Calculated properties

Compound	Space group	System	Functional	Remark	Maximum zone-center phonon frequency (no LO-TO splitting) [cm-1]
Nb3Co2Mg3	P-62m	-	PET-OMat-S (machine-learned potential)	without LO-TO splitting	363
Mg2SnHg3Se3Te3	Cm	-	GGA-PBEsol	without LO-TO splitting	273
NiSbO₂	C222₁, No. 20	[100] axis strained uniaxially by +2%	GGA-PBEsol	without LO-TO splitting	527
CsRbTlInO₄	P2/m, No. 10	-	r²SCAN	without LO-TO splitting	471